First-principles data

Calculations on the ligand transfer F* + Hhfac → hfac* + HF, which hands hfac to a top Si atom (originally bonded to 3 N and 1 F) on β-Si3N4(0001) slab whose surface carries 6.0 F atoms and 6.0 NH species per nm² (1.50 nm² cell) with r2SCAN+rVV10 yield a r(O-Si) at the TS, bond formed of 1.81 angstrom, a r(H-F) at the TS, bond formed of 1.04 angstrom, an interatomic H-O distance in the activated complex (bond cleaved by the reaction) of 1.32 angstrom, an interatomic F-Si distance in the activated complex (bond cleaved by the reaction) of 2.34 angstrom and a lower bound on ν‡, the imaginary frequency at the saddle point of 159 cm^-1.
Calculations on the band of the O-H stretch of OH bonded to Hf (the lower in wavenumber of 2 such; one mode per cell) at the reacting site after the step O-HfCl2(OH)* + H2O → O-HfCl(OH)2* + HCl (earlier: HfCl4 binds at O-H and loses Cl as HCl, then H2O replaces the grafted group's Cl with OH, releasing HCl) on SiO2(101) (α-cristobalite, 4.9 single silanols/nm²) (1.6 nm² cell) with GGA-PBEsol (remark: not checked against measurements; the product may have lower forms) yield an out-of-plane IR intensity per cell of 23 km/mol.
Calculations on interstitial V in amorphous Hf41Si11N48 (relaxed from the largest voids, mean over sites) with PBEsol on r2SCAN geometries (remark: not checked against measurements; a learned potential made the glass) yield an E_sol vs. bulk V of 0.37 eV.
Calculations on CH3OH* → CH3O* + H* on Ru(0001) at a MeCp precoverage of 1.9 nm⁻² (1.59 nm² cell) with harmonic transition-state theory on RPBE//rev-vdW-DF2 yield a log10 k_fwd (s⁻¹) at 200 °C of 7.4, a log10 k_fwd (s⁻¹) at 300 °C of 8.3, a log10 k_fwd (s⁻¹) at 400 °C of 8.9 and a log10 of the reverse rate constant in s⁻¹ at 300 °C, per site at unit coverages of 3.8.
Calculations on the manganese–vacancy complex (Mn(Ga)–v(N)) in wurtzite GaN [P63mc] (in its lowest form at each charge) with DD-r2SCAN (remark: not checked against measurements) yield a lowest principal value of the defect elastic dipole, q = +1, Fermi energy at the valence-band maximum (expansion positive) of -8.6 eV, a middle eigenvalue of the elastic dipole tensor, charge state +1, E_F at the valence band maximum (positive for lattice expansion) of 2.7 eV and a P_1 in the +1 charge state for E_F = E_v (elastic dipole principal values ordered P_1 ≥ P_2 ≥ P_3, positive for dilatation of the crystal) of 3.1 eV.
Calculations on the elementary step H2* → 2H* on Mo(321) with an O precoverage of 10.8 × 10¹⁴ atoms/cm² (1.11 nm² cell) with harmonic transition-state theory on r2SCAN+rVV10//rev-vdW-DF2 (remark: the same calculation in rev-vdW-DF2 missed its lab check on clean surfaces' barriers) yield a log10 k_fwd (s⁻¹) at 200 °C of 11.7, a log10 k_fwd (s⁻¹) at 300 °C of 11.9, a log10 k_fwd (s⁻¹) at 400 °C of 12.1 and a log10 of the reactive uptake coefficient at 300 °C, excluding site blocking by the layer of 0.0.
Calculations on CHOH adsorbed on Ir(211) precovered with 1.6 hfac per nm² (1.82 nm² cell, hfac: hexafluoroacetylacetonate) with RPBE//rev-vdW-DF2 (remark: the same calculation in rev-vdW-DF2 missed its lab check on clean surfaces) yield a formation energy taking CH4(g), H2O(g) and H2(g) as reference states of 1.07 eV.
Calculations on the tungsten–vacancy complex (W(Hf)–v(Hf)) in ordered Hf0.5Zr0.5O2 [Pc] (polar orthorhombic phase, Hf and Zr in alternate (001) planes, charge -1, spin 1/2, about C1 symmetry, nucleus: Hf with 7 O at 2.02 to 2.29 Å, 3.26 Å from the atom with the most spin) with r2SCAN on HSE06 geometries (remark: this charge is never the stable one; the isotropic part lacks core polarization) yield an isotropic hyperfine coupling constant of ¹⁷⁷Hf of -3.08 MHz and a ¹⁷⁷Hf dipolar HFC A_dip (A∥ = A_iso + 2A_dip) of -0.15 MHz.
Calculations on an O atom (bonded to 3 Ga; 3.78 Å from the defect) at an O vacancy (charge +2; the missing O was bonded to 2 Ga and 1 Zn; nearest metals Ga at 2.1 Å, Ga at 2.5 Å, Zn at 2.6 Å, Ga at 2.9 Å and Ga at 3.3 Å) in a-Ga-Zn-O (cation ratio Ga:Zn = 5:1) with HSE06 on r2SCAN geometries (remark: such values missed their lab check; a learned potential made the glass; includes a lasting rearrangement of the glass; the sign means little, as η is near 1) yield a ¹⁷O quadrupole coupling C_Q (eQV_zz/h) of 4.31 MHz.
With DD-PBE0 + transition-state theory with r2SCAN prefactors, we obtain for H interstitial in amorphous In-W-Zn-O (In:W:Zn = 3:1:2) (mean over samples) (remark: a learned potential made the glass; the activation energy is too high, to judge by measurements on In-Ga-Zn oxides) a common logarithm of the defect's effective diffusion coefficient in cm² s⁻¹, 100 °C, E_F = E_C, trapping at charge -1 included of -29.3, a common logarithm of the defect's effective diffusion coefficient in cm² s⁻¹, 200 °C, E_F = E_C, trapping at charge -1 included of -23.3, a common logarithm of the defect's effective diffusion coefficient in cm² s⁻¹, 300 °C, E_F = E_C, trapping at charge -1 included of -19.4 and a common logarithm of the defect's effective diffusion coefficient in cm² s⁻¹, 400 °C, E_F = E_C, trapping at charge -1 included of -16.7.
With PBEsol on HSE06 geometries, we obtain for interstitial Ru in alpha-Al2O3 [R-3c] (charge -1, spin 1/2, about C1 symmetry, nucleus: Al with 6 O at 1.86 to 2.05 Å, 2.88 Å from the atom with the most spin) (remark: this charge is never the stable one; the isotropic part lacks core polarization) a ²⁷Al isotropic hyperfine coupling constant of -5.69 MHz and an axial part b of the aluminum-27 hyperfine interaction (A∥ = A_iso + 2b) of 1.39 MHz.
With r2SCAN on HSE06 geometries, we obtain for palladium on the gallium site (Pd(Ga)) in β-Ga2O3 [C2/m] (charge -1, spin 1, on the Ga site with 6 O at a mean 2.00 Å, about Cs symmetry, nucleus: Ga with 6 O at 1.95 to 2.10 Å, 3.1 Å from the atom with the most spin, mean of 2 alike) (remark: the isotropic part lacks core polarization; in a test radical the isotropic part was over 25% off the all-electron value) a gallium-69 contact hyperfine constant of -11.2 MHz and a Ga-69 dipolar hyperfine constant A_dip (A∥ = A_iso + 2A_dip) of 0.31 MHz.
With RPBE on rescaled r2SCAN geometries, we obtain for a free-standing 5.06 nm thick (110) film of AlNi [Pm-3m] (25 atomic layers, 300 K, current along [1-10]) (remark: not checked against measurements) a conductance per unit width in the ballistic limit (Fermi energy shifted by -0.2 eV) of 55.9 G₀/nm, a conductance per unit width in the ballistic limit (Fermi energy shifted by -0.1 eV) of 56.9 G₀/nm, a conductance per unit width in the ballistic limit (Fermi energy shifted by +0.1 eV) of 58.0 G₀/nm and a conductance per unit width in the ballistic limit (Fermi energy shifted by +0.2 eV) of 58.1 G₀/nm.
With PBEsol ΔSCF on r2SCAN geometries, we obtain for a Hf atom (bonded to 6 O at 2.05 to 2.43 Å and 1 N at 2.09 Å; bonded to the added N; 2.8 Å into the orthorhombic Hf0.5Zr0.5O2 from the electrode's outer plane that the polarization points towards) at N on O's site (1.5 Å outside the electrode's outer plane that the polarization points towards) in a stack of orthorhombic Hf0.5Zr0.5O2 between TiN(111) electrodes with 5.6 more O per nm² (remark: atoms' shifts narrowly missed their lab check; one small model of the interface; the oxide has a head-to-head domain wall; a final state screened by an electron from the metal, up to 1 eV under the poorly screened one; the oxide's binding energies are probably too high) a Hf 4f core-level shift relative to the free HfF4 molecule (solid BE from E_F, molecular BE from E_vac) of -8.56 eV.
With PBEsol on r2SCAN+rVV10 geometries, we obtain for ferroelectric orthorhombic (Pca2_1) Hf0.5Zr0.5O2(111) sandwiched between short-circuited Ir(111) electrodes (6 cation planes thick, ordered alloy, fcc Ir strained to fit the film, abrupt single-domain model, polarization counted from cubic fluorite, with 1/2 H added for each outermost cation at its top interface, polarized away from the top interface) (remark: not checked against measurements; includes any change in the interface's reconstruction) a ΔE relative to the stoichiometric interface, H2 reference at 0 K, uncorrected of -0.43 eV per H added.
With DD-r2SCAN + one-dimensional multiphonon theory with HSE06 coupling, we obtain for carbon on the oxygen site (C(O)) in periclase (MgO) (net spin 1 μB at charge +3 and 2 μB at charge +2, in a metastable form at charge +3) (remark: it has rearranged away from the named sites; one charge is never the lowest (negative U); one vibration describes it poorly; the repulsion is overstated; such values missed their lab check badly, and real capture can be far faster) a hole trapping cross-section at 300 K, direct multiphonon mechanism, trap charge +2 before capture of 3.7e-22 cm².
With HSE06 on r2SCAN geometries, we obtain for a Ga atom (bonded to 4 O; 3.67 Å from the defect) at interstitial H (charge -1; as H on metal; nearest metals Ga at 1.6 Å, Ga at 2.7 Å, Zn at 2.8 Å, Zn at 3.0 Å and Ga at 3.0 Å) in a-Ga-Zn-O (cation ratio Ga:Zn = 2:1) (remark: such values missed their lab check; a learned potential made the glass; usually not the lowest form at this charge; includes a lasting rearrangement of the glass) a C_Q (e²qQ/h) of ⁷¹Ga of -16.2 MHz.
With HSE, we obtain for O-deficient site (V_O) with added H close to the a-ZrO2/a-Al2O3 interface (0.1 Å into the amorphous Al2O3 from interface 1) (remark: one site in one model; includes a wider rearrangement of the stack; a lower structure may be missing; the passivant doesn't stay bonded at the defect; its depth differs with its charge; not checked against measurements) a H binding energy relative to interstitial H 4.7 Å into a-Al2O3, positive if bound, E_F at the VBM of a-ZrO2 of 0.34 eV.
With rev-vdW-DF2 on r2SCAN+rVV10 geometries, we obtain for Nb single atom + 2 V_S (adjacent, both top layer) in free-standing 1H-WS2 monolayer (remark: not checked against measurements; from below, a trap on the path costs more to leave) a penetration barrier from above, relative to the landing site of 4.06 eV and a ΔE‡ for upward passage through the sheet, relative to the landing site on the lower face of 0.66 eV.
With r2SCAN on HSE06 geometries, we obtain for cobalt on the aluminum site (Co(Al)) in 2H-AlN (charge -1, spin 3/2, about C3v symmetry, nucleus: Al with 4 N at 1.89 Å, 4.99 Å from the atom with the most spin) an aluminum-27 nuclear quadrupole coupling eQV_zz/h of 0.55 MHz and a spin density integrated over the atom's Voronoi cell of 0.002 electrons.
Calculations on the etch step (*N)(*O)2Si(NH2) + HF(g) + HF(g) → (*N)(*O)2SiF + HF(g) + NH3(g) (HF replacing NH2, with a second HF as the proton's relay) on amorphous Si2N2O surface bearing 1.7 NH2 groups, 3.4 OH groups and 3.4 NH groups per square nanometer (at the Si that starts bonded to O at 1.63, O at 1.64, N at 1.71 and N at 1.72 Å, whose 1.71 Å bond breaks, 1.18 nm² cell) with HSE06-D3(BJ)//r2SCAN+rVV10 (remark: not checked against measurements; one patch of a glass that a learned potential made; one site of one small amorphous model; the surface is metastable, as it has a lower form) yield a coadsorption energy E_coads of both reactant molecules (negative = bound) of -1.64 eV.
Calculations on C on O's site next to S on O's site in monoclinic HfO2 [P21/c] (charge +1, spin 1/2, on the O site with 3 Hf at a mean 2.08 Å and the O site with 3 Hf at a mean 2.08 Å, about C1 symmetry, nucleus: Hf with 6 O at 2.04 to 2.29 Å and 1 S at 2.62 Å, 3.44 Å from the atom with the most spin) with DD-PBE0 on HSE06 geometries (remark: the isotropic part lacks core polarization) yield an isotropic hyperfine coupling constant of ¹⁷⁷Hf of 38.9 MHz and a ¹⁷⁷Hf dipolar HFC A_dip (A∥ = A_iso + 2A_dip) of 4.60 MHz.
With r2SCAN+rVV10, we obtain for the etch step (*Si)2SiF2 + HF(g) + HF(g) → (*Si)SiF3 + *SiH + HF(g) (HF breaking the Si-Si back bond, with a second HF as the proton's relay; once the site has reacted with 1 HF) on Si(111) with a full layer of H, one on each top Si atom (1.15 nm² cell) (remark: the relay never takes the proton) a difference in zero-point energy between the transition state and the adsorbed state (TS minus adsorbed) of -0.15 eV and a change in zero-point energy from the separated reactants to the transition state of 0.00 eV.
Calculations on cleavage through a sheet of Ru on Cu sites in the (100) plane of Cu [Fm-3m] (3.92 Ru per nm² or 1 per 4 primitive cells of the plane, neutral cell, cut between atomic planes 1.79 Å apart) with r²SCAN yield an unrelaxed E_sep (opening δ = 0.25 Å) of 0.296 J/m2, an unrelaxed E_sep (opening δ = 0.45 Å) of 0.760 J/m2, an unrelaxed E_sep (opening δ = 0.56 Å) of 1.044 J/m2, an unrelaxed E_sep (opening δ = 0.65 Å) of 1.279 J/m2, an unrelaxed E_sep (opening δ = 0.9 Å) of 1.894 J/m2 and an unrelaxed E_sep (opening δ = 1.4 Å) of 2.804 J/m2.